DFT results

Ta2N3F (P21) / r²SCAN / K_0: 236 GPa
Ti₂AlN/ZnTe(001) Schottky contact / r2SCAN with HSE06 band edges (remark: this method failed a lab check: a barrier's change between two contacts on one III–V crystal; this method failed a lab check: a barrier's change between two nitrides or other such compounds on Si or Ge) / electron barrier height: 1.24 eV / hole barrier height: 0.717 eV
cubic TiW(110) [bcc (110)]/orthorhombic YScO₃(100) / r2SCAN+rVV10 / minimum interfacial distance: 1.97 Å / interfacial dipole shift: 2.06 eV
2D heterostructure MoS₂/ZrSe₂ / HSE06 with r2SCAN's spin-orbit shift / calculated E_g(ZrSe₂): 1.08 eV / calculated E_g(MoS₂): 2.07 eV
interface of In₀.₁₂₅Ga₀.₈₇₅As₀.₆₂₅Sb₀.₃₇₅ with Al₀.₄₃₇₅Ga₀.₅₆₂₅As₀.₃₁₂₅Sb₀.₆₈₇₅ on InP(001) / HSE06 with spin–orbit coupling / CBO (Al₀.₄₃₇₅Ga₀.₅₆₂₅As₀.₃₁₂₅Sb₀.₆₈₇₅ − In₀.₁₂₅Ga₀.₈₇₅As₀.₆₂₅Sb₀.₃₇₅): 0.664 eV / VBO (In₀.₁₂₅Ga₀.₈₇₅As₀.₆₂₅Sb₀.₃₇₅ − Al₀.₄₃₇₅Ga₀.₅₆₂₅As₀.₃₁₂₅Sb₀.₆₈₇₅): -0.0413 eV / calculated E_g(In₀.₁₂₅Ga₀.₈₇₅As₀.₆₂₅Sb₀.₃₇₅): 0.596 eV / calculated E_g(Al₀.₄₃₇₅Ga₀.₅₆₂₅As₀.₃₁₂₅Sb₀.₆₈₇₅): 1.22 eV
hexagonal AlN(101̄0)/trigonal MgAl₂C₂(101̄1) / r2SCAN+rVV10 / work of separation (WoS): 1.48 J m-2 / minimum interfacial distance: 1.93 Å / interfacial dipole shift: 0.0280 eV
cubic K(111) on cubic CdF₂(111) / r2SCAN+rVV10 with HSE06 band edges (remark: this method failed a lab check: a barrier's change between two metals on one substrate) / electron barrier height: -0.0821 eV / hole barrier height: 5.31 eV
Fm-3m LaTe(100) on Fm-3m LiF(100) / r2SCAN+rVV10 with HSE06 band edges (remark: this method failed a lab check: a barrier's change between two metals on one substrate) / electron barrier height: 5.03 eV / hole barrier height: 6.82 eV
Rh(001) in contact with corundum-structured In₂O₃(0001) / r2SCAN+rVV10 (remark: this method failed a lab check: a work of adhesion's change between two substrates) / interfacial cleavage energy: 1.59 J m-2 / adhesion energy W_ad (capped at twice the metal's surface energy): 1.59 J m-2 / contact angle θ: 119 degrees
B₂CoHoNi₂ (Cmmm), (201) face, spin-restricted / DFT-LDA / E_vac − E_F: 4.36 eV
cubic NaF(100) grown on tetragonal AgGaSe₂(110) / r2SCAN+rVV10 with HSE06 band edges / VBO (NaF − AgGaSe₂): -3.85 eV / CBO (NaF − AgGaSe₂): 3.60 eV
interface of β-(InₓGa₁₋ₓ)₂O₃ (x = 0.125) with β-AlGaO₃ on β-Al₀.₅Ga₁.₅O₃(010) / a dielectric-dependent hybrid with spin–orbit coupling (remark: this method failed a lab check: barrier for holes) / VBO (β-In₀.₂₅Ga₁.₇₅O₃ − β-AlGaO₃): -0.0184 eV
cubic Ir(111)/monoclinic TaSb₂(101̄) / r2SCAN+rVV10 / work of separation (WoS): 2.43 J m-2 / minimum interfacial distance: 2.50 Å / ΔΦ (Ir relative to TaSb₂): 0.739 eV
Sb2Te2Se on MoSi2N4 / r2SCAN+rVV10 with HSE06 band edges (remark: this method failed a lab check: barrier for holes) / VBO (MoSi₂N₄ − Sb₂Te₂Se): -0.816 eV
N₃SiTi₄ (P6₃/mmc) / r²SCAN / cell volume per atom: 10.9 Å3/atom
monoclinic Sc₂Si₂O₇(010) grown on monoclinic In₂Si₂O₇(010), fit 2 / r2SCAN+rVV10 with HSE06 band edges / VBO (Sc₂Si₂O₇ − In₂Si₂O₇): -0.0282 eV / CBO (Sc₂Si₂O₇ − In₂Si₂O₇): 1.58 eV